AlB7N8 [Cmm2], uniaxial [001] strain of -2%
functional: PBE+D3(BJ)
me*: 0.74 m_0

monoclinic Na2CO3
functional: LDA
me*: 0.62 m_0

LiScAs2O7 [C2], uniaxial [100] strain of +1.2%
functional: PBEsol
me*: 0.57 m_0

Be2LuN2Cl [P-6m2]
functional: PW91
me*: 0.93 m_0

BiSi2NbO8 [I-4m2], uniaxial [001] strain of +2.25%
functional: r2SCAN
me*: 1.63 m_0

CuPt-ordered GaAlAs2, uniaxial [0001] strain of -0.75%
functional: r2SCAN
me*: 0.09 m_0

CaPbZr2O6 [P4mm]
functional: PBEsol
me*: 0.49 m_0

B5P3As2 [R3m], +2% biaxial strain in the (0001) plane
functional: PBEsol
me*: 0.34 m_0

Ca8ZnCdO10 [R-3m]
functional: PBE
me*: 0.85 m_0

LaInSc2O6 [R3]
functional: PW91
me*: 0.59 m_0

InGa7Se8 [P3m1]
functional: r2SCAN+D3(BJ)
me*: 0.14 m_0

BaSrTi2O6 [P4/mmm]
functional: r2SCAN
me*: 0.62 m_0

In2GaAlS6 [P-6m2], pressurized to 0.5 GPa
functional: PBEsol
me*: 0.10 m_0

CaTiO3 [Imma], on the lattice of SrTiO3
functional: PBE
remark: doubtful
me*: 0.80 m_0

In3AlB2N6 [P31m]
functional: LDA
me*: 0.19 m_0

MoTe2, sheet
functional: PBEsol
remark: doubtful
me*: 0.57 m_0

Ge2SiN4 [Cc], [010]–[001] shear strain: +2.25%
functional: r2SCAN
me*: 0.30 m_0

CaSnPbCl6 [P312], -1.2% (0001) biaxial strain
functional: PBEsol
me*: 0.57 m_0

B3P2As [I-4m2], +1% uniaxial deformation along [100], cell otherwise fixed
functional: LDA
me*: 0.33 m_0

CaZn2P2 [P-3m1], +1% biaxial strain in the (0001) plane
functional: PBEsol
me*: 0.32 m_0

HfTiO4 [Pmn21], at 6 GPa
functional: PBE
remark: doubtful
me*: 1.58 m_0

Mg3Cd2O5 [Immm], biaxially strained by +3% in the (001) plane, cell otherwise fixed
functional: PBEsol
me*: 0.23 m_0

ZrSiO4 [F-43m]
functional: PBE
me*: 0.67 m_0

WMo2S6, sheet, in-plane εxx = εyy = +1.2%
functional: RPBE+SOC
me*: 0.38 m_0